Simulation summary

Within PBEsol, with HSE06's band energies, BaCdOTe (#186) is found to have an acoustic-phonon resistivity share ρac/ρ for electrons (nearest 5%) of 5 %, an electron transport lifetime τtr of 25 fs, a mobility of electrons along the most favourable axis, calculated with full matrix elements of 210 cm² V⁻¹ s⁻¹, an n-type Seebeck coefficient magnitude predicted by that model for 10¹⁸ carriers/cm³ of 280 uV/K, an electron density-of-states effective mass (HSE06) of 0.23 m₀ and a ρ_acoustic/ρ_total for holes, to the nearest 5% of 5 %.

RbErO2 (R-3m) was studied in PBEsol, with HSE06's band energies, where its acoustic-phonon resistivity share ρac/ρ for electrons (nearest 5%) equals 5 %, its electron transport lifetime τtr equals 16 fs, its mobility of electrons along the most favourable axis, calculated with full matrix elements equals 56 cm² V⁻¹ s⁻¹, its n-type Seebeck coefficient magnitude predicted by that model for 10¹⁸ carriers/cm³ equals 470 uV/K, its electron density-of-states effective mass (HSE06) equals 1.25 m₀ and its electron mobility perpendicular to the c axis in a tetragonal, trigonal or hexagonal crystal equals 56 cm² V⁻¹ s⁻¹.

Cu₂ZnSiTe₂S₂ (#5) was studied in PBEsol, with HSE06's band energies, where its acoustic-phonon resistivity share ρac/ρ for electrons (nearest 5%) equals 5 %, its electron transport lifetime τtr equals 110 fs, its mobility of electrons along the most favourable axis, calculated with full matrix elements equals 1000 cm² V⁻¹ s⁻¹, its n-type Seebeck coefficient magnitude predicted by that model for 10¹⁸ carriers/cm³ equals 250 uV/K, its electron density-of-states effective mass (HSE06) equals 0.19 m₀ and its product of the electron mobility and the 3/2 power of the relative DOS effective mass equals 81 cm² V⁻¹ s⁻¹.

Within PBEsol, with HSE06's band energies, chalcopyrite MgSiAs₂ (#122) is found to have an acoustic-phonon resistivity share ρac/ρ for electrons (nearest 5%) of 15 %, an electron transport lifetime τtr of 110 fs, a mobility of electrons along the most favourable axis, calculated with full matrix elements of 580 cm² V⁻¹ s⁻¹, an n-type Seebeck coefficient magnitude predicted by that model for 10¹⁸ carriers/cm³ of 310 uV/K, an electron density-of-states effective mass (HSE06) of 0.34 m₀ and an electron mobility perpendicular to the c axis in a tetragonal, trigonal or hexagonal crystal of 580 cm² V⁻¹ s⁻¹.